First-principles data

| Compound | Symmetry | Case | Theory | Remark | Result |
|---|---|---|---|---|---|
| C$_{16}$H$_{11}$ISe | P1, #1 | - | HSE06+D3 | - | volumetric mass density 1.930 g/cc; average nearest-neighbour interatomic distance 1.208 Å; lattice parameter a 4.135 Å; lattice parameter b 7.639 Å; lattice parameter c 11.34 Å; mean first-shell distance ⟨R⟩ for the Se site 1.787 Å |
| Au$_{2}$CuSn$_{4}$ | R-3m, #166 | - | r2SCAN meta-GGA | - | volumetric mass density 9.751 g/cc; average nearest-neighbour interatomic distance 2.712 Å; lattice parameter a 4.464 Å; lattice parameter c 27.60 Å; ⟨d$_{NN}$⟩ (Cu site, 8-fold coordination) 2.758 Å |
| Fe$_{3}$Mn$_{2}$Pt$_{3}$ | R-3m, #166 | - | DFT (PBEsol) | not the ground state | volumetric mass density 13.28 g/cc; average nearest-neighbour interatomic distance 2.600 Å; lattice parameter a 2.708 Å; lattice parameter c 50.92 Å; ⟨d$_{NN}$⟩ (Pt site, 12-fold coordination) 2.687 Å |
| Cs2KYBr6 | Fm-3m | +1.2% biaxial strain in the (001) plane | HSE06 hybrid DFT | - | volumetric mass density 3.405 g/cc; average nearest-neighbour interatomic distance 3.106 Å; shortest K–X distance (X in the first shell) 3.138 Å; distance from potassium to the furthest atom in its first coordination sphere 3.210 Å; perpendicular strain ε$_{⊥}$ along the (001) normal -0.342 % |
| L12 PdCu3 | Pm-3m | -1.5% uniaxial strain along [110] | r2SCAN meta-GGA | - | volumetric mass density 9.973 g/cc; average nearest-neighbour interatomic distance 2.561 Å; shortest Pd–X distance (X in the first shell) 2.561 Å; distance from palladium to the furthest atom in its first coordination sphere 2.603 Å; mean ε$_{trans}$ 0.497 % |
| Sc3Ga | Immm | - | r2SCAN meta-GGA | - | volumetric mass density 3.924 g/cc; average nearest-neighbour interatomic distance 2.876 Å; lattice parameter a 3.509 Å; lattice parameter b 4.781 Å; lattice parameter c 10.32 Å; minimum nearest-neighbour distance for Ga 2.847 Å |
| Mn$_{5}$Ni$_{2}$PdPt$_{2}$ | P4/mmm, #123 | - | DFT (PBEsol) | - | volumetric mass density 11.05 g/cc; average nearest-neighbour interatomic distance 2.568 Å; lattice parameter a 2.853 Å; lattice parameter c 16.41 Å; ⟨d$_{NN}$⟩ (Mn site, 12-fold coordination) 2.686 Å |
| AlFe$_{2}$Ge | I4/mmm, #139 | - | DFT (PBEsol) | - | volumetric mass density 7.701 g/cc; average nearest-neighbour interatomic distance 2.428 Å; lattice parameter a 8.029 Å; lattice parameter c 5.654 Å |